amorphous InGaZnO4 generated with a cooling rate of 3 K/ps, O atom (bonded to 1 In and 2 Ga; 2.58 Å from the defect) at an O vacancy with one H 2.3 Å away (charge -1; as H on metal; the missing O was bonded to 2 In and 1 Ga; the metals nearest to the vacant site are Ga at 1.4 Å, In at 1.8 Å, In at 2.2 Å, Ga at 3.3 Å and Zn at 3.5 Å) | LAK on r²SCAN geometries (remark: such values missed their lab check; a learned potential made the glass; metals trap two of the electrons, and in HSE06 such forms are almost never as stable as charge +1) | quadrupole coupling C_Q of ¹⁷O 6.03 MHz